{"formula": "monoclinic Ba4IrO7", "sg": "Pc", "xc": "r2SCAN meta-GGA", "shear modulus [GPa]": 37, "modulus of elasticity in tension [GPa]": 95}
{"formula": "tetragonal CsKBa5Nb8O26", "sg": "P4/mmm", "xc": "r2SCAN meta-GGA", "bulk modulus B [GPa]": 64}
{"formula": "Li2ZnSnSe2S2", "sg": "P21", "case": "(100) surface", "xc": "r2SCAN meta-GGA", "valence band maximum below the vacuum level [eV]": 6.20}
{"formula": "rhombohedral HfZrC(10-14) surface", "sg": "R3m", "xc": "r2SCAN meta-GGA", "specific surface energy [J/m2]": 1.88}
{"formula": "rhombohedral MoCo3Ni8", "sg": "R-3m", "xc": "r2SCAN meta-GGA", "shear modulus [GPa]": 87, "modulus of elasticity in tension [GPa]": 230}
{"formula": "monoclinic Sr39LaCu15HgO64", "sg": "C2", "xc": "r²SCAN+U", "crystal density [g/cm3]": 5.56}
{"formula": "HoNiSi2", "sg": "Cmcm", "xc": "r2SCAN meta-GGA", "remark": "4f moments left out", "net spin moment [μB per atom]": 0.00}
{"formula": "tetragonal Hg7Be8SnTe16", "sg": "P-4", "xc": "r²SCAN+rVV10", "net spin moment [μB per atom]": 0.00}
{"formula": "monoclinic MnPd14PtS16", "sg": "C2", "xc": "r2SCAN meta-GGA", "largest atomic magnetic moment [μ_B]": 4.10, "μ0M [T]": 0.00, "magnitude of the spin polarization at the Fermi level [%]": 0.00, "FM stabilisation energy against the most favourable competing order [meV per magnetic atom]": -7}
{"formula": "Hf5CO8", "sg": "P-3m1", "xc": "r2SCAN meta-GGA", "net spin moment [μB per atom]": 0.00}
{"formula": "rhombohedral sodium metagallate (NaGaO2)", "sg": "R-3m", "case": "(10-14) surface plane", "xc": "r²SCAN+rVV10", "specific surface energy [J/m2]": 0.90}
{"formula": "CsGaAl2As2Te2", "sg": "I-4m2", "case": "(001) surface", "xc": "r²SCAN+rVV10", "ionization potential (semilocal DFT) [eV]": 1.14, "depth of the conduction band minimum below the vacuum level in semilocal DFT [eV]": -0.19}
{"formula": "Y4PtS2", "sg": "Cmcm", "xc": "r2SCAN meta-GGA", "remark": "the magnetic order is undecided", "largest atomic magnetic moment [μ_B]": 0.04, "μ0M [T]": 0.03, "magnitude of the spin polarization at the Fermi level [%]": 6}
{"formula": "orthorhombic MgRhSb(100) surface", "sg": "Pnma", "xc": "r²SCAN+rVV10", "work function φ [eV]": 3.55}
{"formula": "trigonal Li3BiZn2O6", "sg": "P3112", "xc": "HSE06 hybrid DFT", "calculated minimum direct band gap [eV]": 3.19}
{"formula": "KSc2TiO4", "sg": "R-3m", "case": "no spin", "xc": "r2SCAN meta-GGA", "crystal density [g/cm3]": 4.20, "E_coh [eV/atom]": 6.03, "electronic density of states at the Fermi level N(EF) [per eV per atom]": 0.30}
{"formula": "K2PdAs2", "sg": "Cmcm", "xc": "r²SCAN+rVV10", "crystal density [g/cm3]": 4.25, "decomposition energy (negative if stable) [meV atom⁻¹]": 183, "E_coh [eV/atom]": 2.91, "electronic density of states at the Fermi level N(EF) [per eV per atom]": 0.63}
{"formula": "monoclinic Nb18Sb11HTe31", "sg": "Cm", "case": "spin-restricted", "xc": "r²SCAN+rVV10", "mean atomic volume [Å³/atom]": 23.6}
{"formula": "InGa2Te3", "sg": "C2/m", "xc": "r²SCAN+rVV10", "mean atomic volume [Å³/atom]": 32.4}
{"formula": "monoclinic germanium(IV) oxide", "sg": "P21/c", "experiment": "GeO2 (rutile, P42/mnm): band gap = 4.68 eV", "xc": "HSE06 hybrid DFT", "calculated Eg [eV]": 4.15}
{"formula": "ScPdB3", "sg": "P-6m2", "xc": "DFT (PBEsol)", "mean atomic volume [Å³/atom]": 10.0}
{"formula": "W4IrB4", "sg": "C2/m", "case": "(112) surface", "xc": "r2SCAN meta-GGA", "work function φ [eV]": 4.93}
{"formula": "trigonal Ga8Se9", "sg": "P3m1", "xc": "the study of doping limits (r²SCAN+rVV10, against HSE06's band edges)", "p-type Fermi level limit above Ev [eV]": 0.06, "n-type doping limit below the CBM [eV]": 0.03}
{"formula": "hexagonal K2B3C13", "sg": "P6/mmm", "case": "compare: mixture", "xc": "RPBE", "Eg (RPBE) [eV]": 0.00}
{"formula": "monoclinic Lu2PtGe", "sg": "P21/m", "xc": "r2SCAN meta-GGA", "net spin moment [μB per atom]": 0.00}
{"formula": "monoclinic RuOsTe4", "sg": "P2/m", "xc": "the study of doping limits (r²SCAN+rVV10, against HSE06's band edges)", "p-type Fermi level limit above Ev [eV]": -0.70, "n-type doping limit below the CBM [eV]": -0.11}
{"formula": "orthorhombic Ga3PSe3", "sg": "C2221", "xc": "r²SCAN+rVV10", "enthalpy of formation [eV/atom]": -0.64}
{"formula": "orthorhombic Ga4As2O9", "sg": "Pbam", "case": "N-on-O substitution", "xc": "the study of a defect (r²SCAN, against HSE06's band edges, with one trapped carrier's self-interaction removed)", "defect formation energy for a midgap Fermi level, minimized over the allowed atomic chemical potentials [eV]": 2.33}
{"formula": "orthorhombic CaMn2O4", "sg": "Fdd2", "experiment": "CaMn2O4 (marokite, Pbcm): density = 4.64 g/cm³ (measured specific gravity)", "xc": "r²SCAN+U", "crystal density [g/cm3]": 4.26, "decomposition energy (negative if stable) [meV atom⁻¹]": 44}
{"formula": "cubic SrBe4SnO7", "sg": "F-43m", "xc": "r²SCAN+rVV10", "net spin moment [μB per atom]": 0.00}
{"formula": "orthorhombic NdRuO3", "sg": "Pnma", "xc": "r2SCAN meta-GGA", "remark": "4f moments left out", "net spin moment [μB per atom]": 0.00}
{"formula": "tetragonal Pt12Si5P(001) surface", "sg": "P4/mmm", "xc": "the study of adsorption in HSE06+D4 (starting from r²SCAN's structures)", "ΔE_H* (HSE06+D4) [eV]": -0.53, "ΔE_S* (HSE06+D4) [eV]": -0.57, "ΔE_H* − ΔE_S* at the HSE06-D4 level [eV]": 0.03}